r2SCAN gives Cd6MgS6Se2Zn in Fmm2 (+1.2% biaxial strain in the (010) plane) a volume per atom of 25.4 Å^3/atom.